| Crystal | Space group | Method | Result |
|---|---|---|---|
| WCr₃B₂ | Fmm2, No. 42 | r2SCAN | average Bader volume per W atom 14.2 Å3; average Bader volume per Cr atom 9.7 Å3; average Bader volume per B atom 9.0 Å3 |
| Ag₅Zn₃ | Cmmm, No. 65 | r2SCAN | average Bader volume per Ag atom 17.5 Å3; average Bader volume per Zn atom 13.5 Å3 |
| TlAuCl3 | C2/m | r2SCAN+rVV10 | average Bader volume per Tl atom 32.4 Å3; average Bader volume per Au atom 23.0 Å3; average Bader volume per Cl atom 26.8 Å3 |
| Zr5TiRh6 | C2/m | r2SCAN | average Bader volume per Zr atom 13.7 Å3; average Bader volume per Ti atom 9.4 Å3; average Bader volume per Rh atom 22.0 Å3 |
| ZnMnP₂O₇ | P-1, No. 2 | r2SCAN+U | average Bader volume per Zn atom 10.0 Å3; average Bader volume per Mn atom 11.2 Å3; average Bader volume per P atom 2.8 Å3; average Bader volume per O atom 14.4 Å3 |
| FrYbCuS₃ | Cmcm, No. 63 | r2SCAN+rVV10 | average Bader volume per Fr atom 39.3 Å3; average Bader volume per Yb atom 14.1 Å3; average Bader volume per Cu atom 12.9 Å3; average Bader volume per S atom 29.9 Å3 |
| LuPdIn | P-62m | r2SCAN | average Bader volume per Lu atom 15.4 Å3; average Bader volume per Pd atom 24.1 Å3; average Bader volume per In atom 22.7 Å3 |
| C₁₄H₉BrN₂ | P2₁, No. 4 | r2SCAN+rVV10 | average Bader volume per C atom 10.2 Å3; average Bader volume per H atom 6.5 Å3; average Bader volume per N atom 15.4 Å3; average Bader volume per Br atom 34.1 Å3 |
| Y₂MgTiN | P4/mmm, No. 123 | r2SCAN | average Bader volume per Y atom 19.2 Å3; average Bader volume per Mg atom 24.0 Å3; average Bader volume per Ti atom 24.6 Å3; average Bader volume per N atom 15.5 Å3 |
| ordered Cs₀.₈K₀.₂Au | P4/mmm, No. 123 | r2SCAN | average Bader volume per Cs atom 36.0 Å3; average Bader volume per K atom 20.1 Å3; average Bader volume per Au atom 41.4 Å3 |
| ZrRh₃Si₂ | C2/m, No. 12 | r2SCAN | average Bader volume per Zr atom 14.0 Å3; average Bader volume per Rh atom 17.9 Å3; average Bader volume per Si atom 11.4 Å3 |
| Sc₃Au₁₁ | Immm, No. 71 | r2SCAN | average Bader volume per Sc atom 10.9 Å3; average Bader volume per Au atom 21.2 Å3 |
| RbU₂O₆ | Imma, No. 74 | r2SCAN+U | average Bader volume per Rb atom 33.1 Å3; average Bader volume per U atom 14.9 Å3; average Bader volume per O atom 17.9 Å3 |
| ScCu | Pnma, No. 62 | r2SCAN | average Bader volume per Sc atom 12.2 Å3; average Bader volume per Cu atom 23.1 Å3 |
| Ni₃AlSi₂ | P-3m1, No. 164 | r2SCAN | average Bader volume per Ni atom 12.6 Å3; average Bader volume per Al atom 4.5 Å3; average Bader volume per Si atom 12.1 Å3 |
| ZnAlB | P-3m1, No. 164 | r2SCAN | average Bader volume per Zn atom 16.8 Å3; average Bader volume per Al atom 8.3 Å3; average Bader volume per B atom 10.9 Å3 |